crystal, space group, functional, elastic Debye temperature [K]
Ti2Zr2N3, C2/m, DFT (PBEsol), 625.7
ordered Sn0.25Si0.75O2, "C2/m, monoclinic", DFT (PBEsol), 897.6
PtAuAgZn, P4mm, hybrid DFT (HSE06), 230.6
Lu2Si2O7, C2/m, DFT (r2SCAN), 473.3